Simulation summary

compound & case & functional & remark & average titanium Born charge along a [e] & avg. Ti Born effective charge (BEC, bb component) [e] & mean Born effective charge Z*cc of Ti [e] & average oxygen Born charge along a [e] & avg. O Born effective charge (BEC, bb component) [e] & mean Born effective charge Z*cc of O [e] \\
\hline
TiO₂ anatase & (100) film at -0.5% biaxial strain, space group Imma, the ideal anatase cell's axes & PBEsol on r2SCAN+rVV10 geometries & not checked against measurements & 6.50 & 6.63 & 5.73 & -3.25 & -3.32 & -2.86 \\